Simulation summary

A surface Hf atom (bonded to 5 O, and to F and C of the adsorbate; 1.4 Å below the adsorbate-free surface's top heavy atom) beside reacted hexafluorobutadiene (split into C4F4 (on Hf and O) and 2 × F (on Hf)) on bare monoclinic-phase HfO<sub>2</sub> (001) substrate (0.95 nm⁻² coverage) was studied in PBEsol ΔSCF on r2SCAN+rVV10 geometries (remark: its lab check passed, but had no case like this; the surface is metastable, as it has a lower form; other products may be lower; less sure for a transition metal in a compound), where its Hf 4f7/2 CLS relative to the substrate component equals 0.26 eV.